Simulation summary

1. tetragonal AgMg2InTe4 (I-42m): DD-r2SCANH with spin-orbit coupling calculated band gap 2.20 eV